Computed values

Crystal; Space group; Method; Result
AgCsTe; C2/m, No. 12; r2SCAN+rVV10; "ρ_calc 5.44 g/cm3; decomposition energy (negative if stable) 18 meV atom⁻¹; cohesive energy (E_coh) 2.91 eV per atom"
BiTlO3; Pca2_1, No. 29; r2SCAN+rVV10; "ρ_calc 9.57 g/cm3; decomposition energy (negative if stable) 44 meV atom⁻¹; cohesive energy (E_coh) 3.74 eV per atom"
Pd3YBa2; Cmcm, No. 63; r2SCAN; "ρ_calc 6.75 g/cm3; decomposition energy (negative if stable) 47 meV atom⁻¹; cohesive energy (E_coh) 4.07 eV per atom; electronic DOS g(E_F) 0.57 per eV per atom"
Sc4AsTe3; Cmmm, No. 65; r2SCAN+rVV10; "ρ_calc 5.51 g/cm3; decomposition energy (negative if stable) 49 meV atom⁻¹; cohesive energy (E_coh) 4.85 eV per atom; electronic DOS g(E_F) 0.53 per eV per atom"
V12NbIrTi4Sr6O48; P1, No. 1; r2SCAN; "ρ_calc 3.82 g/cm3; decomposition energy (negative if stable) 3 meV atom⁻¹; cohesive energy (E_coh) 6.10 eV per atom"
KLi5Nb6O12; P63/mmc; r2SCAN; "ρ_calc 5.68 g/cm3; decomposition energy (negative if stable) 9 meV atom⁻¹; cohesive energy (E_coh) 5.95 eV per atom"
BaCa7N4Br4; R3m; r2SCAN; "ρ_calc 3.81 g/cm3; decomposition energy (negative if stable) 39 meV atom⁻¹; cohesive energy (E_coh) 4.15 eV per atom"
V3NiO9; P-1, No. 2; r2SCAN; "ρ_calc 3.19 g/cm3; decomposition energy (negative if stable) 48 meV atom⁻¹; cohesive energy (E_coh) 5.58 eV per atom"